DFT results

Task: estimate the DFT-PBEsol result for L12 NiAu3 (-1.5% [110] uniaxial strain).
Answer: energy relative to the unstrained cell 1.052 meV/atom and uniaxial stress, positive in tension -1.638 GPa

Q: What does PBE+D3(BJ) give for MoSeTe (P6_3mc) (biaxially strained by +0.5% in the (0001) plane)?
A: The energy relative to the unstrained cell is 0.547 meV/atom and the mean in-plane stress, positive in tension is 0.916 GPa.

Task: estimate the SevenNet-0 (machine-learned potential) result for LaYSc2O6 (Cm) (biaxially strained by -1% in the (001) plane).
Answer: energy relative to the unstrained cell 0.705 meV/atom and mean in-plane stress, positive in tension -0.830 GPa

Task: estimate the PET-OMat-S (machine-learned potential) result for NbMoGe2Si2 (Pm) (biaxially strained by +0.75% in the (001) plane).
Answer: energy relative to the unstrained cell 1.699 meV/atom and mean in-plane stress, positive in tension 2.249 GPa

Task: estimate the DFT-PBE result for Pb2HfTiO6 (Pmm2) ([010] axis strained by +1.5%, remaining dimensions unchanged).
Answer: energy relative to the unstrained cell 1.973 meV/atom and uniaxial stress, positive in tension 3.339 GPa

Q: What does DFT-PBEsol give for SnSSe (Cc) (+1.6% [010] uniaxial strain)?
A: The energy relative to the unstrained cell is 0.102 meV/atom and the uniaxial stress, positive in tension is 0.103 GPa.

Task: estimate the MACE-MPA-0 (machine-learned potential) result for CdZnSe2 (P-4m2) (biaxially strained by +2% in the (001) plane).
Answer: energy relative to the unstrained cell 2.986 meV/atom and mean in-plane stress, positive in tension 0.879 GPa

Task: estimate the PET-OMAD-S (machine-learned potential) result for HfZr5N6 (C2/m) (biaxially strained by -0.75% in the (010) plane).
Answer: energy relative to the unstrained cell 1.954 meV/atom and mean in-plane stress, positive in tension -3.591 GPa

Q: What does SevenNet-l3i5 (machine-learned potential) give for BaSrHf2O6 (P4/mmm) ([110], [001] shear strain component = +3%)?
A: The energy relative to the unstrained cell is 3.358 meV/atom and the shear stress is 2.473 GPa.

Task: estimate the MACE-MPA-0 (machine-learned potential) result for Ga6PNAs3Sb (Cm) (+1% biaxial strain in the (010) plane, other dimensions held).
Answer: energy relative to the unstrained cell 2.115 meV/atom and mean in-plane stress, positive in tension 1.507 GPa

Q: What does PET-OMAD-S (machine-learned potential) give for Al4Hf3C6 (R-3m) (-2.25% biaxial strain in the (0001) plane)?
A: The energy relative to the unstrained cell is 18.01 meV/atom and the mean in-plane stress, positive in tension is -11.30 GPa.

Task: estimate the PET-MAD-S 1.6 (machine-learned potential) result for ZrTaWSi6 (P2) (+1.5% [010] uniaxial strain).
Answer: energy relative to the unstrained cell 3.314 meV/atom and uniaxial stress, positive in tension 4.804 GPa

Q: What does DFT-PBEsol give for YSc4InN6 (Amm2) (+2.4% biaxial strain in the (001) plane, other dimensions held)?
A: The energy relative to the unstrained cell is 15.83 meV/atom and the mean in-plane stress, positive in tension is 7.651 GPa.

Task: estimate the rVV10 result for Ti3NbO8 (P2/m) (+3% biaxial strain parallel to (100), zero out-of-plane strain).
Answer: energy relative to the unstrained cell 27.71 meV/atom and mean in-plane stress, positive in tension 12.22 GPa

Task: estimate the PET-OMat-S (machine-learned potential) result for Rb3NaMg4F12 (Im-3m) (biaxially strained by +0.75% in the (111) plane).
Answer: energy relative to the unstrained cell 0.642 meV/atom and mean in-plane stress, positive in tension 0.997 GPa

Q: What does DFT-PBEsol give for zinc telluride (P6_3mc) (biaxially strained by +1% in the (0001) plane)?
A: The energy relative to the unstrained cell is 1.862 meV/atom and the mean in-plane stress, positive in tension is 1.005 GPa.

Q: What does SevenNet-l3i5 (machine-learned potential) give for pre-perovskite lead titanate (biaxially strained by +2.4% in the (001) plane)?
A: The energy relative to the unstrained cell is 3.538 meV/atom and the mean in-plane stress, positive in tension is 1.442 GPa.

Q: What does EAM (force field) give for Co2Cu3 (R-3m) (biaxially strained by -3% in the (0001) plane)?
A: The energy relative to the unstrained cell is 22.66 meV/atom and the mean in-plane stress, positive in tension is -11.48 GPa.

Task: estimate the DFT-PBE result for GaAlAsSb (P3m1) (+0.8% [0001] uniaxial strain).
Answer: energy relative to the unstrained cell 0.540 meV/atom and uniaxial stress, positive in tension 0.880 GPa

Task: estimate the DFT-PBEsol result for CaCu5-type SrCu5 (biaxially strained by -3% in the (0001) plane) (remark: doubtful).
Answer: energy relative to the unstrained cell 10.37 meV/atom

Task: estimate the PET-MAD-S 1.6 (machine-learned potential) result for TaNbC2 (R-3m) (biaxially strained by +1.5% in the (0001) plane).
Answer: energy relative to the unstrained cell 5.193 meV/atom and mean in-plane stress, positive in tension 5.087 GPa

Q: What does PET-OMat-S (machine-learned potential) give for TiCrN2 (P-3m1) (biaxially strained by +0.5% in the (0001) plane)?
A: The energy relative to the unstrained cell is 0.608 meV/atom and the mean in-plane stress, positive in tension is 2.102 GPa.

Q: What does DFT-PBEsol give for Ge2SiN4 (I-42d) (-2.25% biaxial strain in the (100) plane, other dimensions held)?
A: The energy relative to the unstrained cell is 16.68 meV/atom and the mean in-plane stress, positive in tension is -11.30 GPa.

Task: estimate the PET-OMat-S (machine-learned potential) result for C15 HfW2 (Fd-3m) ([111] axis strained by +3%, remaining dimensions unchanged).
Answer: energy relative to the unstrained cell 16.65 meV/atom and uniaxial stress, positive in tension 9.464 GPa

Q: What does DFT-PBEsol give for CdInAlO4 (R3m) (-1% [0001] uniaxial strain)?
A: The energy relative to the unstrained cell is 0.734 meV/atom and the uniaxial stress, positive in tension is -1.920 GPa.

Task: estimate the DFT-PBEsol result for Al5AsSb4 (R3m) (biaxially strained by +1% in the (0001) plane).
Answer: energy relative to the unstrained cell 1.984 meV/atom and mean in-plane stress, positive in tension 1.152 GPa

Task: estimate the SevenNet-l3i5+D3(BJ) (machine-learned potential) result for Ba2TiSnO6 (Amm2) (+2% uniaxial strain along [001], other dimensions held).
Answer: energy relative to the unstrained cell 3.568 meV/atom and uniaxial stress, positive in tension 4.022 GPa

Task: estimate the DFT (LDA) result for Ag2BiPO6 (R3) (-2.4% [0001] uniaxial strain).
Answer: energy relative to the unstrained cell 0.645 meV/atom and uniaxial stress, positive in tension -0.354 GPa

Q: What does DFT (r2SCAN) give for ScAlN2 (P3m1) (biaxially strained by -1.5% in the (0001) plane)?
A: The energy relative to the unstrained cell is 4.414 meV/atom and the mean in-plane stress, positive in tension is -3.884 GPa.

Task: estimate the PET-MAD-S 1.6 (machine-learned potential) result for WCu (P4/nmm) (biaxially strained by +1.6% in the (100) plane).
Answer: energy relative to the unstrained cell 6.181 meV/atom and mean in-plane stress, positive in tension 4.289 GPa

Q: What does GFN1-xTB (tight binding) give for InGa3N3Sb (P3m1) (biaxially strained by -1.5% in the (0001) plane)?
A: The energy relative to the unstrained cell is 4.135 meV/atom and the mean in-plane stress, positive in tension is -3.219 GPa.

Q: What does DFT-PBEsol give for MgTiCo6C2 (P4/mmm) (+2% [100] uniaxial strain)?
A: The energy relative to the unstrained cell is 4.777 meV/atom and the uniaxial stress, positive in tension is 7.331 GPa.